DFT results

tetragonal Sc<sub>2</sub>PBr (space group P4/mmm, tetragonal), pressure: 8 GPa / rSCAN / electronic DOS in a window of about ±0.2 eV centered on the Fermi energy: 1.086 states/eV per atom / mean Fermi speed: 2.855 10⁵ m/s
tetragonal Th<sub>2</sub>BiN<sub>2</sub> (space group I4/mmm, tetragonal), pressure: 2 GPa / r²SCAN+SOC / electronic DOS in a window of about ±0.2 eV centered on the Fermi energy: 0.182 states/eV per atom
rhombohedral La<sub>2</sub>Au<sub>4</sub>GaSb (space group R-3m, rhombohedral), (10-10) in-plane biaxial strain of -2.4% / PW91 (remark: doubtful) / electronic DOS in a window of about ±0.2 eV centered on the Fermi energy: 0.419 states/eV per atom
TiN (space group Fm-3m), on the lattice of ZrN / PW91 / electronic DOS in a window of about ±0.2 eV centered on the Fermi energy: 0.616 states/eV per atom / mean Fermi speed: 5.232 10⁵ m/s